First-principles data

ordered Hg0.25Zn0.75S (11-20) surface (P3m1, trigonal), 9.6 Å thick film by HISS → computed band gap 3.08 eV